Simulation summary

crystal & theory & remark & result \\
\hline
gallium tin oxide glass (Sn/(Ga+Sn) = 0.13) & r²SCAN with HSE06's shift & a learned potential made the glass & RI at 633 nm 1.923 \\
AlHfNbO$_{x}$ glass (Al:Hf:Nb = 40:36:24) & r²SCAN with HSE06's shift & a learned potential made the glass & calculated band gap energy by the Tauc method 4.24 eV; RI at 633 nm 2.007 \\
AlHfYZrO$_{x}$ glass (Al:Hf:Y:Zr = 29:28:22:21) & r2SCAN meta-GGA & a learned potential made the glass & dielectric constant κ (static) 17.7 \\
amorphous Si42Mg38Ta20 oxynitride with 24% N & r2SCAN meta-GGA & a learned potential made the glass & energy of formation -2.436 eV/atom \\
ZnSnGeAlO$_{x}$ glass (Zn:Sn:Ge:Al = 42:27:18:13) & r²SCAN with HSE06's shift & a learned potential made the glass & RI at 633 nm 1.947 \\
amorphous Si88Zr12 oxynitride with 74% N & r²SCAN with HSE06's shift & a learned potential made the glass & calculated band gap energy by the Tauc method 3.47 eV; RI at 633 nm 2.031 \\
Ge–Sb–Se glass (14 at.% Ge, 25 at.% Sb and 61 at.% Se) & a learned potential & - & mass density (ρ) 4.739 g/cm^3; number density (ρ$_{N}$) 32.15 atoms/nm³; average CN 2.64 \\
amorphous Zr68Al17Sc15 oxynitride with 30% N & r²SCAN with HSE06's shift & a learned potential made the glass & calculated band gap energy by the Tauc method 3.51 eV; RI at 633 nm 2.334 \\